At the ωB97M-V//r²SCAN+rVV10 level, the reaction O-H* + Si(OH)(OtBu)3 → O-Si(OH)(OtBu)2* + tBuOH (Si(OH)(OtBu)3 = tris(tert-butoxy)(hydroxy)silane) on SiOCH, modeled as methylated amorphous SiO2 with 2.8 Si-CH3 and 1.4 OH per nm² (1.45 nm² cell) (remark: r2SCAN+rVV10 missed its lab check on barriers; one patch of a glass that a learned potential made; the slab may have a lower form) shows an activation barrier from the adsorbed state of 1.19 eV and a TS energy relative to separated reactants of 0.05 eV. At the HSE06-D3(BJ)//r²SCAN+rVV10 level, the reaction SiH3* → SiH* + H2(g) (elimination from an adsorbed fragment; the group's H leaves with one of its own H atoms) at two bonded surface atoms (Ge-SiH3 and Ge-H) on otherwise H-covered Si(110) (1.25 nm² cell) (remark: not checked against measurements) shows an activation energy of 2.15 eV and a barrier for the back reaction of the adsorbed products of 0.19 eV.